Simulation summary

monoclinic PtNiW [C2/c, #15] was studied in DFT (r2SCAN), where its bulk elastic modulus equals 291 GPa.
rhombohedral Y3O4F [R-3m, #166] was studied in DFT (r2SCAN), where its bulk elastic modulus equals 148 GPa.
monoclinic Tl2Cd4Hf6N3 [C2/m, #12] was studied in DFT (r2SCAN), where its bulk elastic modulus equals 117 GPa.
orthorhombic OsSbS [Fdd2, #43] was studied in r2SCAN+rVV10, where its bulk elastic modulus equals 165 GPa.